formula, system, functional, remark, O–Co–O interatomic angle [°]
gaseous Co(acac)(C4H6)⁻, "quartet, anion of: (acetylacetonato)(butadiene)cobalt", ωB97X-D3(BJ), a ground state's spin is unsure, 89